| formula | space group | system | functional | theoretical lowest direct bandgap [eV] |
|---|---|---|---|---|
| In2SeS | No. 160 | free-standing 2D crystal, 2-layer slab | PBE0@PBE | 2.549 |